LiCr₃O₈ (Pnnm), in the ferromagnetic phase / r2SCAN / volume 12 Å³/atom
ordered Ga₀.₂₅Al₀.₇₅As (P3̄m1), (112̄0)-plane biaxial strain: -1.2% / PBEsol / density of states within about 0.2 eV of the Fermi level 0.291 states/eV per atom / energy relative to the unstrained cell 2.166 meV/atom / mean in-plane stress, positive in tension -1.577 GPa
ordered Mg₀.₅Zn₀.₅O (P3̄m1), [112̄0] axis strained uniaxially by -2.4% / rigid-ion Morse (force field) / volume 9 Å³/atom
CaZn3O4 (Pm) / PBE / formation energy -1.8 eV/atom
Pb2ZrTiO6 (I4mm) / r2SCAN+rVV10 (remark: doubtful: it relaxed to a cell whose proportions differ from the given one's by over 8%) / volume 13 Å³/atom
ordered Sc₀.₅In₀.₅N (C2/m), uniaxial ε_[001] = +1.6%, ε_⊥ = 0 / SevenNet-l3i5+D3(BJ) (machine-learned potential) / energy relative to the unstrained cell 2.795 meV/atom / uniaxial stress, positive in tension 4.613 GPa
barium aluminum tantalate (P4/mmm) / SevenNet-l3i5 (machine-learned potential) / formation energy -2.9 eV/atom
Au₂CuSn₃ (C2/m), [010] axis strained uniaxially by +1% / MACE-MPA-0 (machine-learned potential) / energy relative to the unstrained cell 0.280 meV/atom / uniaxial stress, positive in tension 0.407 GPa
LaLuAl₂O₆ (P4/nbm) / PBE+D3(BJ) (remark: doubtful: it includes the strain energy of another functional's geometry) / formation energy -3.4 eV/atom
ordered Hf₀.₅Zr₀.₅O₂ (Pban) / PW91 / calculated band gap 4.3 eV
GePb₆C (Pm) / PW91 / density of states within about 0.2 eV of the Fermi level 0.454 states/eV per atom
PtSSe (P3m1), P3m1-type order, 40% pairs of dissimilar atoms / r2SCAN (remark: doubtful: it includes the strain energy of another functional's geometry) / energy relative to the P3m1 order with 60% unlike pairs 1.690 meV/atom